DFT results

Calculations on Cu on a lattice site in molybdenum (Mo) (Im-3m) with RPBE (remark: the same calculation in PBEsol missed its lab check) yield an isotropic principal value of the elastic dipole (positive if it expands the crystal) of -4.2 eV. With TASK on r2SCAN geometries, we obtain for GaAs (F-43m) with Be replacing 3.12% of the Ga atoms (6.9×10²⁰ cm⁻³) (periodic array of neutral dopants, at the undoped r2SCAN lattice, no spin-orbit coupling) (remark: not checked against measurements) a dopant scattering potential for holes (rms matrix element times cell volume, between states 0.55 Å⁻¹ apart and 0.27 eV from the band edge) of 22 eV Å³. With optB88-vdW on rev-vdW-DF2 geometries, we obtain for an ordered monolayer of the phosphonic acid C8H19O3P (R-PO(OH)2 → RPO3H* + ½ H2, R = octyl) on pristine Co(0001) (3.17 molecules per nm², 1 per cell) (remark: not checked against measurements; noisy by about 0.05 eV) a work function of the uncoated surface of 5.24 eV. With DD-r2SCAN, we obtain for Pt replacing Si in zincblende SiGe (an ordered alloy, net spin 1 μB at charge +1 and 2 μB at charge 0) (remark: the same atoms are lower as another defect; the spin is unsure; such values missed their lab check) a vertical emission energy if radiative (electron capture at charge +1) of 0.68 eV, a vertical photoionization energy (electron release from charge 0) of 0.86 eV, a vertical emission energy if radiative (hole capture at charge 0) of 0.24 eV and a vertical photoionization energy (hole release from charge +1) of 0.42 eV. Calculations on gaseous V(SH)2 (name: bis(sulfanyl)vanadium) with B2GP-PLYP-D3(BJ)//ωB97X-D3(BJ) (remark: not checked against measurements) yield a vertical ionization energy of 8.75 eV, a vertical electron affinity of 1.55 eV, an adiabatic electron affinity of 1.62 eV and an anion vertical detachment energy of 1.69 eV. With r2SCAN meta-GGA, we obtain for the O vacancy in Mo(110)/m-HfO2(010)/Mo(110) (1.6 Å from the electrode's outer plane at interface 1, at a site bonded to 2 Hf + 2 Mo, 9.4×10¹³ per cm²) (remark: one site in one model; only its sign was checked against measurements) a shift of the electron barrier (positive if the effective work function rises) of 0.04 eV. With r2SCAN+rVV10, we obtain for the 3-cation-layer free-standing (0001) slab of hexagonal wurtzite ZnO (P63mc) (bare, faces named by its polarization as cut) (remark: this method missed its lab check; the film left that phase as it relaxed, and what it became depends on the search) a change from the bulk in the spacing between cation layers 1 and 2 (counted from the polarization's positive face) of -8.5 % and a change from the bulk in the spacing between cation layers 2 and 3 (counted from the polarization's positive face) of -8.4 %. Calculations on fcc Ir(110) roughened by 0.5 monolayer of its own atoms on random lattice sites (mean of 2 samples, 125 Å² surface cell) with r2SCAN meta-GGA (remark: not checked against measurements) yield a fraction of reflected electrons that keep their in-plane wavevector of 0.36 and a fraction of electrons reflected into another band of 0.44. With CCSD(T)//ωB97X-D3(BJ), we obtain for the gas-phase dissociative electron attachment e⁻ + InMe2(O2CH) → InMe2 + O2CH⁻ (remark: not checked against measurements) a thermochemical threshold energy at 0 K of 1.28 eV. Calculations on a single F atom adsorbed on Si-terminated C54 TiSi2(111) at a precoverage of 8.8 Si nm⁻² (1.36 nm² cell) with r2SCAN+rVV10//rev-vdW-DF2 (remark: the same calculation in rev-vdW-DF2 missed its lab check on clean surfaces) yield an adsorption energy (negative if bound) of -4.96 eV and a change in adsorption energy from the clean surface (positive if weaker) of -0.12 eV. Calculations on CH3F adsorbed on a bare NiSi(010) slab, Pnma convention with the shortest lattice constant along b (coverage 0.89 per nm², intact) with r2SCAN+rVV10 (remark: the thin slab distorts; the surface is metastable, as it has a lower form) yield a shortest bond from adsorbate F to surface Ni of 2.30 Å, a largest change in C-F bond length on adsorption of 0.026 Å and a largest change in C-H bond length on adsorption of -0.002 Å. Calculations on an O atom (bonded to 3 In and 1 Zn; 2.79 Å from the defect) at interstitial H (charge -1; as H on metal; nearest metals Zn at 1.6 Å, In at 1.8 Å, In at 3.0 Å, Ga at 3.2 Å and In at 3.2 Å) in amorphous mixed oxide of indium, gallium and zinc in the atomic proportions 4:1:1 with r2SCAN meta-GGA (remark: such values missed their lab check; a learned potential made the glass; usually not the lowest form at this charge) yield a quadrupole coupling C_Q of ¹⁷O of 1.91 MHz and a field-gradient asymmetry η of 0.83.